First-principles data

We ran PBE+D3(BJ) on trigonal ordered Ga0.5Al0.5Se0.5S0.5 (P3m1) (under biaxial strain of +2.4% in the (0001) plane) and found that its a-axis lattice constant is 3.746 Å, its unit-cell edge length c is 15.63 Å, its density is 3.633 g/cc, its average nearest-neighbor distance is 2.418 Å, its shortest Se–X distance (X in the first shell) is 2.457 Å and its longest Se bond length in the first coordination shell is 2.468 Å.
When trigonal Cd2HgS2Se (P3m1) (at 0.5 GPa) is calculated with Stillinger-Weber (force field), the average volume per atom is 25.6 Å^3/atom.